harmonic transition-state theory on rev-vdW-DF2 run on CH3CH2I* → C2H5* + I* on Ru(0001) at an hfac precoverage of 1.3 nm⁻², 1.59 nm² cell, hfac: hexafluoroacetylacetonate (remark: this method missed its lab check on clean surfaces' barriers; further bonds break past the saddle) finished: log10 k_fwd (s⁻¹) at 200 °C = 11.0, log10 k_fwd (s⁻¹) at 300 °C = 11.3, log10 k_fwd (s⁻¹) at 400 °C = 11.5, log10(k_rev/s⁻¹) at 300 °C, per site at unit coverages = -1.6
HSE run on wurtzite zinc monoxide, Rh incorporated on the Zn sublattice, defect charge 0, electron spin 3/2, point symmetry close to C_3v finished: total oxygen spin population = 0.60 electrons, total rhodium spin population = 2.35 electrons, total zinc spin population = 0.05 electrons
ωB97M-V/SMD//B3LYP-D4 with no outer waters run on aqueous [Ce(C5H7NO4)(H2O)5]⁺, square antiprismatic, doublet, ligand bound by 1 amine N and 2 carboxyl O; ligand, in any protonation state: L-glutamate finished: HOMO eigenvalue = -8.773 eV, LUMO energy level (E_LUMO, potentially a diffuse state) = 0.342 eV, continuum solvation energy = -520.7 kJ mol⁻¹, electric dipole moment μ (centre-of-mass origin) = 25.49 D
r²SCAN on HSE06 geometries run on w-aluminium nitride, Os incorporated on the Al sublattice, charge +3, spin 1, about C3v symmetry, nucleus: Al with 4 N at 1.86 to 2.01 Å, 3.23 Å from the atom with the most spin, mean of 3 alike (remark: the isotropic part lacks core polarization) finished: a_iso(²⁷Al) = 3.55 MHz, axial part b of the aluminum-27 hyperfine interaction (A∥ = A_iso + 2b) = 1.65 MHz
rev-vdW-DF2 run on SiHSiH adsorbed on Rh(100) (remark: an adsorbate has partly split) finished: minimum bond length from adsorbed-species silicon to surface rhodium = 2.37 Å, d(Si–H) in the adsorbate = 1.50 Å, d(Si–Si) in the adsorbate = 2.88 Å
ωB97M-V//r²SCAN+rVV10 run on ZnEt2 adsorbed on bare amorphous Al2O3, associative (non-dissociative) adsorption at 0.90 nm⁻² (remark: not checked against measurements; one small patch, and a learned potential made the glass; at best metastable, as a reacted form is lower in r2SCAN+rVV10; a bond of the surface opens) finished: adsorption energy E_ads (negative = exothermic) = -1.48 eV
GGA-PBEsol run on InAs in F-43m, in tension along [210], other stresses relaxed (remark: not checked against measurements) finished: nominal tensile strain at the stress maximum = 20 %
HSE06 on r²SCAN geometries run on amorphous oxide of Ga and Zn in the atomic ratio 2:1, O atom (bonded to 3 Ga; 2.84 Å from the defect) at an O vacancy holding two H (charge 0; as two H on metals; the missing O was bonded to 3 Ga; nearest metals Ga at 1.8 Å, Ga at 2.1 Å, Ga at 2.2 Å, Zn at 3.4 Å and Ga at 3.5 Å) (remark: such values missed their lab check; a learned potential made the glass) finished: electric quadrupole coupling constant C_Q of the O-17 nucleus = 5.58 MHz
r²SCAN on r²SCAN+rVV10 geometries run on amorphous Hf2Si2O5N2, reaction Si-N + H2 → Si-H + H-N of one molecule with one Si-N bond, at one 1.68 Å bond picked as typical, with the attacked Si bonded to 2 O and 2 N, and the leaving N to 2 Si and 1 Hf at angles of 126° and 134° to the bond (remark: barely checked against measurements; a learned potential made the glass; probably about 0.2 eV too low, to judge by coupled cluster on molecules; the search is unsure in glasses with a metal; the attacked bond doesn't fully break; a higher saddle may lie on the way) finished: E(TS) − E(free molecule) − E(empty glass) = 2.84 eV, barrier height from the molecule's lowest-energy configuration adjacent to the bond = 1.80 eV
r²SCAN with semicore states run on amorphous oxide of Ga and Zn in the atomic ratio 1:2, O atom (bonded to 1 Ga and 2 Zn at 1.81 to 1.90 Å) (the higher in coupling of 2 such), quenched, defect-free, sample ID 7 (remark: such values missed their lab check; a learned potential made the glass) finished: electric quadrupole coupling constant C_Q of the O-17 nucleus = 5.12 MHz
HSE run on diamond cubic elemental silicon, substitutional Zn next to interstitial Cr, charge +1, spin 3/2, about C3v symmetry, nucleus: Cr with 1 Zn at 2.45 Å and 9 Si at 2.57 to 2.87 Å, part of the defect and with the most spin (remark: not checked against measurements; may be spin-contaminated) finished: chromium-53 nuclear quadrupole coupling constant (NQCC) = -0.12 MHz
LAK on r²SCAN geometries run on amorphous oxide of In and Zn in the atomic ratio 1:1, O atom (bonded to 3 In and 1 Zn; 2.84 Å from the defect) at interstitial H (charge -1; as H on metal; nearest metals Zn at 1.6 Å, Zn at 1.6 Å, In at 2.9 Å, In at 2.9 Å and In at 3.2 Å) (remark: such values missed their lab check; a learned potential made the glass; usually not the lowest form at this charge; includes a lasting rearrangement of the glass) finished: electric quadrupole coupling constant C_Q of the O-17 nucleus = -3.15 MHz
optB88-vdW//rev-vdW-DF2 run on CH3CCH3 on the Al-terminated (10-11) surface of Ni2Al3 (remark: the same calculation in rev-vdW-DF2 missed its lab check) finished: formation energy ΔEf with respect to gaseous CH4 and H2 = 1.53 eV
DD-PBE0 on HSE06 geometries run on bixbyite In2O3 in Ia-3, C on O's site next to F on O's site, charge 0, spin 1/2, about C1 symmetry, nucleus: In with 5 O at 2.18 to 2.21 Å and 1 C at 2.33 Å, 2.33 Å from the atom with the most spin (remark: this charge is never the stable one) finished: quadrupolar coupling constant CQ of ¹¹⁵In = 157 MHz, Voronoi atomic spin population ρ = 0.057 electrons
r²SCAN run on amorphous oxide of In and Zn in the atomic ratio 1:5, O atom (bonded to 2 In and 2 Zn; 3.67 Å from the defect) at an O vacancy (charge 0; the missing O was bonded to 1 In and 3 Zn; nearest metals Zn at 1.7 Å, In at 1.8 Å, Zn at 2.1 Å, Zn at 2.2 Å and Zn at 3.2 Å) (remark: not checked against measurements; a learned potential made the glass; includes a lasting rearrangement of the glass; with the core hole its sign may differ) finished: O 1s binding energy shift without final-state effects, relative to the O average in the defect-free film = -0.14 eV, initial-state contribution to the O 1s binding energy shift, referenced to the same atom with no defect present = -0.15 eV
HSE run on Al8SbAs7 in F-43m, no. 216, Rh incorporated on the Al sublattice, ordered alloy, 16e Wyckoff site, mixed As3Sb1 coordination shell, average bond length 2.49 Å finished: dNN(Rh–As) at q = +1 = 2.39 Å, Rh dopant offset from the lattice site at q = +1 = 0.12 Å, dNN(Rh–As) at q = 0 = 2.37 Å, Rh dopant offset from the lattice site at q = 0 = 0.26 Å, dNN(Rh–As) at q = -1 = 2.39 Å, Rh dopant offset from the lattice site at q = -1 = 0.27 Å